First-principles data

Calculations on an isolated neutral Rb–La atom pair (zero of energy at infinitely separated atoms, lowest electronic state obtained) with scalar-relativistic Hartree-Fock (remark: not checked against measurements) yield a pair interaction energy at an interatomic distance of 0.35 Å of 8121.1 eV, a pair interaction energy at an interatomic distance of 0.4 Å of 5554.1 eV, a pair interaction energy at an interatomic distance of 0.45 Å of 3964.2 eV, a pair interaction energy at an interatomic distance of 0.5 Å of 2937.8 eV, a pair interaction energy at an interatomic distance of 0.6 Å of 1708.5 eV and a pair interaction energy at an interatomic distance of 0.7 Å of 1011.7 eV. Calculations on an isolated neutral He–Al atom pair (zero of energy at infinitely separated atoms, lowest electronic state obtained) with scalar-relativistic ωB97M-V (remark: not checked against measurements) yield a pair interaction energy at an interatomic distance of 0.6 Å of 66.37 eV, a pair interaction energy at an interatomic distance of 0.7 Å of 40.88 eV, a pair interaction energy at an interatomic distance of 0.8 Å of 25.38 eV, a pair interaction energy at an interatomic distance of 0.9 Å of 15.97 eV, a pair interaction energy at an interatomic distance of 1 Å of 10.25 eV and a pair interaction energy at an interatomic distance of 1.1 Å of 6.743 eV. Calculations on an isolated pair of neutral As and Cs atoms (lowest electronic state found, relative to the separate atoms) with scalar-relativistic LDA (remark: not checked against measurements) yield a pair interaction energy at an interatomic distance of 2.2 Å of 0.455 eV, a pair interaction energy at an interatomic distance of 2.4 Å of -0.453 eV, a pair interaction energy at an interatomic distance of 2.6 Å of -1.009 eV and a pair interaction energy at an interatomic distance of 2.8 Å of -1.405 eV. Calculations on an isolated neutral Ti–Hg atom pair (zero of energy at infinitely separated atoms, lowest electronic state obtained) with scalar-relativistic ωB97M-V (remark: not checked against measurements) yield a pair interaction energy at an interatomic distance of 0.3 Å of 9867.9 eV, a pair interaction energy at an interatomic distance of 0.35 Å of 6607.7 eV, a pair interaction energy at an interatomic distance of 0.4 Å of 4528.9 eV, a pair interaction energy at an interatomic distance of 0.45 Å of 3192.6 eV, a pair interaction energy at an interatomic distance of 0.5 Å of 2318.0 eV and a pair interaction energy at an interatomic distance of 0.6 Å of 1296.1 eV.